film of wurtz-stannite Cu2MgSiS4(110) on cubic TbNiSb(100); r2SCAN+rVV10; separation work: 0.928 J m-2; shortest interfacial contact distance: 2.19 Å; interface dipole potential step ΔV: 0.233 eV
Fm-3m TaC(100) on P63/mmc GaSe(0001); r2SCAN+rVV10; shortest interfacial contact distance: 2.94 Å; interface dipole potential step ΔV: -0.0765 eV
Fm-3m Rb2PbCl6(110) on Pm-3m BaSnO3(110); r2SCAN+rVV10; separation work: 0.833 J m-2; shortest interfacial contact distance: 2.09 Å; interface dipole potential step ΔV: -0.214 eV
cubic KHgF3(100)/cubic Si(111), coincidence cell 4; r2SCAN+rVV10 with HSE06 band edges; hole barrier from KHgF3 into Si: -1.68 eV; electron barrier from Si into KHgF3: -0.630 eV
film of cubic MgPd(110) on α-B6O(10-11); r2SCAN+rVV10; shortest interfacial contact distance: 1.91 Å; interface dipole potential step ΔV: -1.27 eV
I41md TaAs(103) on F-43m BeTe(110); r2SCAN+rVV10; shortest interfacial contact distance: 2.25 Å; interface dipole potential step ΔV: 0.309 eV
film of cubic LaCd(111) on hexagonal Nb2GaC(0001); r2SCAN+rVV10; separation work: 2.90 J m-2; shortest interfacial contact distance: 2.93 Å; Φ(LaCd) − Φ(Nb2GaC): -1.10 eV
Fm-3m Ag(111) on I23 Bi12GeO20(100), fit 3; r2SCAN+rVV10; shortest interfacial contact distance: 2.36 Å; interface dipole potential step ΔV: 0.574 eV
film of tetragonal InGaAs2(100) [zincblende (110)] on tetragonal CuGaS2(110); r2SCAN+rVV10; separation work: 0.535 J m-2; shortest interfacial contact distance: 2.38 Å; interface dipole potential step ΔV: -0.352 eV
film of tetragonal V3B2(100) on tetragonal CdSnP2(100); r2SCAN+rVV10 (remark: this method failed a lab check: work of separation); separation work: 3.24 J m-2
monoclinic Li3TaO4(001)/hexagonal MoTe2(0001); r2SCAN+rVV10 with HSE06 band edges; hole barrier from Li3TaO4 into MoTe2: -2.27 eV; electron barrier from MoTe2 into Li3TaO4: 2.68 eV
film of orthorhombic Ag3PSe4(110) on orthorhombic MgGeN2(100); r2SCAN+rVV10; separation work: 1.01 J m-2; shortest interfacial contact distance: 2.15 Å; interface dipole potential step ΔV: 0.461 eV
Fdd2 PtF4(110) on P-3m1 SnSe2(0001); r2SCAN+rVV10 with HSE06 band edges; hole barrier from PtF4 into SnSe2: -1.57 eV; electron barrier from SnSe2 into PtF4: 0.460 eV
Ir(111) on In2O3(110) (bixbyite structure); r2SCAN+rVV10 with HSE06 band edges; n-type Schottky barrier: 0.178 eV
film of antiperovskite K3OI(110) on orthorhombic GeS(001); r2SCAN+rVV10; separation work: 0.256 J m-2; shortest interfacial contact distance: 3.29 Å; interface dipole potential step ΔV: -2.06 eV
film of CsCl-type TmTl(110) on bcc W(110); r2SCAN+rVV10; separation work: 3.40 J m-2; shortest interfacial contact distance: 2.91 Å; Φ(TmTl) − Φ(W): -1.06 eV